DFT results

Formula  Space group  lab value  Theory  E$_{form}$ [eV atom⁻¹]
cobalt(II) selenide (CoSe)  No. 194  formation enthalpy -14.6 kcal/mol (298 K)  SevenNet-l3i5 (machine-learned potential)  -0.16
SnSiGeO6  P1  -  GGA-PBE  -1.91
La2YS3  Immm  -  PET-OMAD-S (machine-learned potential)  -2.08
NbTaTi$_2$Si$_8$  No. 6  -  WC  -0.53